At the optB88-vdW level, B₄Fe₂MnNi [Pm] (1/1 SL) shows an electronic density of states near the Fermi level (within about 0.4 eV) of 0.575 states/eV per atom, a spin polarization around the Fermi energy of -37.90 % and a highest spin magnetic moment among all atomic sites of 1.478 Bohr magnetons.